Calculations on the (21-30) surface of Ca3Si4 (No. 176) with DFT-r2SCAN yield a surface energy γ of 1.0 J/m².

With DFT-r2SCAN, we obtain for the (10-17) surface of Hf4Ta2ReC3N2 (No. 194) a surface energy γ of 2.7 J/m².

With r2SCAN+rVV10, we obtain for the (210) surface of NaCdBi (No. 216) a surface energy γ of 0.6 J/m².

Calculations on the (10-13) surface of TiTa2W2B4C3 (P-6m2) with DFT-r2SCAN yield a surface energy γ of 3.3 J/m².

With DFT-r2SCAN, we obtain for the (110) surface of Cs5Ge2TeS6 (P21/c) a surface energy γ of 0.2 J/m².

Calculations on the (3-2-12) surface of V12Cu3Ga4AlN4 (No. 146) with DFT-r2SCAN yield a surface energy γ of 2.6 J/m².

With DFT-r2SCAN, we obtain for the (101) surface of LiZnAsSe4 (I-4) (remark: may be polar) a surface energy γ of 0.3 J/m².

Calculations on the (110) surface of CoBeSi (No. 129) with DFT-r2SCAN (remark: perhaps lowered by a distortion) yield a surface energy γ of 1.3 J/m².

Calculations on the (101) surface of Fe2AlB2 (Cmmm) with DFT-PBEsol yield a surface energy γ of 2.1 J/m².

With DFT-r2SCAN, we obtain for the (11-20) surface of Zr2Mn3Ge (P63/mmc) a surface energy γ of 1.7 J/m².

Calculations on the (101) surface of Pt2ThO4 (No. 88) with DFT-r2SCAN (remark: may be polar) yield a surface energy γ of 1.3 J/m².

Calculations on the (100) surface of VMn4B3 (I4/mcm) with DFT-r2SCAN yield a surface energy γ of 2.7 J/m².

With DFT-r2SCAN, we obtain for the (01-15) surface of Cu3Co3Se8 (No. 166) (spin polarization neglected) a surface energy γ of 0.6 J/m².

Calculations on the (110) surface of stishovite (SiO2) with DFT-r2SCAN yield a surface energy γ of 1.4 J/m². Measurements on SiO2 (phase not stated) find a mean surface energy of 0.2577 J/m² (powder, filler surface in air, sum of dispersion and polar components, gravimetric wetting measurement).

With DFT-r2SCAN, we obtain for the (101) surface of BiTiOsO6 (P21) a surface energy γ of 0.9 J/m².

Calculations on the (113) surface of CuNi4O5 (No. 12) with r2SCAN+U yield a surface energy γ of 1.2 J/m².

With DFT-r2SCAN, we obtain for the (11-20) surface of BeWN2 (R3m) a surface energy γ of 3.1 J/m².

Calculations on the (112) surface of ZrTiCr2Ge2 (Pmn21) with DFT-r2SCAN yield a surface energy γ of 1.8 J/m².

Calculations on the (11-22) surface of VCrAl (No. 156) with DFT-r2SCAN yield a surface energy γ of 2.2 J/m².

Calculations on the (210) surface of Ba2ZrPoO6 (No. 225) with DFT-r2SCAN yield a surface energy γ of 1.0 J/m².

With DFT-r2SCAN, we obtain for the (411) surface of TiW4Si3 (I4/mcm) a surface energy γ of 2.6 J/m².

With r2SCAN+rVV10, we obtain for the (114) surface of CdIn2SnAs4 (I-4) a surface energy γ of 0.8 J/m².

Calculations on the (112) surface of MnFeN2 (No. 122) with DFT-r2SCAN yield a surface energy γ of 1.3 J/m².

With DFT-r2SCAN, we obtain for the (20-21) surface of hexagonal LiI a surface energy γ of 0.2 J/m².